- monoclinic hafnia, lutetium–vacancy defect pair (LuHf–VO), O site, CN = 3 (Hf), d_avg = 2.08 Å, M = 0 μB (q = -1), 1 μB (q = -2): DD-r²SCAN (remark: the pair isn't bound at some charges; the host also self-traps holes; such values missed their lab check) vertical emission energy for radiative hole capture at charge state -2 5.23 eV
- α-cristobalite SiO2(101) with 4.9 single silanols per nm², band of the O-H stretch of hydrogen-bonded OH bonded to Si (mixed with the O-H stretch of hydrogen-bonded OH bonded to Hf and Si; one mode per cell) at the reacting site after the step O-HfI3* + H2O → O-HfI2(OH)* + HI (earlier: HfI4 binds at O-H and loses I as HI), 1.6 nm² cell: rev-vdW-DF2 (remark: the product may have lower forms) average length of the stretching bonds 0.989 Å